Simulation summary

formula  space group  system  theory  result
thionyl fluoride (SOF2)  P2_1/c  (010) face  r2SCAN+rVV10  surface energy per unit area 0.15 J m⁻²
Ta4HfC3  R-3m  -  DFT-r2SCAN  density ρ 14.46 g/cm3; energy relative to competing phases 5 meV per atom; cohesive energy of the solid 8.42 eV/atom; Fermi-level density of states 0.21 per eV per atom
AcCaSb2  P6_3/mmc  -  DFT-r2SCAN  volume per atom 36.2 Å³ per atom
ReNiO4  P2/c  -  DFT-r2SCAN  ΔEf -1.55 eV/atom
AlCoO3  R-3  temperature: 300  Boltzmann equation in r2SCAN+U+rVV10  average lattice thermal conductivity at 300 K (dispersion-corrected r2SCAN+U) 47.3 W/(m·K); lowest directional κL at 300 K (r2SCAN+U, phonon BTE) 46.17 W/(m·K); ratio of maximum to minimum directional lattice thermal conductivity at 300 K from the Boltzmann transport equation with r2SCAN+U 1.04; mean fractional linewidth ⟨Γ/ω⟩ at T = 300 K from the r2SCAN+U phonon Boltzmann equation 0.40 %; κC/(κP + κC) at T = 300 K (r2SCAN+U phonon BTE) 0.00 %
beryllium silicate (Be2SiO4)  R-3  temperature: 300, grain: 20  Boltzmann equation in PET-MAD, on a structure that the potential relaxed and DFT didn't  average phonon thermal conductivity at 300 K from Boltzmann transport with an ML potential 59.87 W/(m·K); phonon thermal conductivity in the direction of highest conductivity at 300 K from Boltzmann transport calculations with an ML potential 81.11 W/(m·K); lowest principal lattice thermal conductivity (LTC) at 300 K from a phonon BTE calculation with a machine learning potential (MLP) 49.25 W/(m·K); lattice thermal conductivity anisotropy ratio κ_max/κ_min at 300 K (BTE, machine-learned potential) 1.65; direction-averaged LTC in the isotopically pure limit at 300 K (MLP-based phonon BTE) 60.39 W/(m·K); mean relative phonon linewidth at 300 K (BTE, machine-learning potential) 0.30 %
NaNbTe2  P63/mmc  -  r2SCAN+rVV10  density ρ 6.14 g/cm3; energy relative to competing phases 21 meV per atom; cohesive energy of the solid 3.96 eV/atom
pyrite-type platinum pernitride  -  -  DFT-r2SCAN  density ρ 13.23 g/cm3; energy relative to competing phases 359 meV per atom; cohesive energy of the solid 4.74 eV/atom
AuCu9Ca2  Immm  -  DFT-r2SCAN  density ρ 7.70 g/cm3; energy relative to competing phases 25 meV per atom; cohesive energy of the solid 3.72 eV/atom; Fermi-level density of states 0.35 per eV per atom
In3Ag2AsS4  Cmc2_1  -  DFT-r2SCAN  calculated VBM–CBM gap 0.50 eV
Al2Au2SrBa2O5  P1  -  G0W0 with spin-orbit coupling  calculated VBM–CBM gap 3.11 eV
(100) Al2MgSc surface  P4/mmm  -  r2SCAN+rVV10  surface energy per unit area 1.45 J m⁻²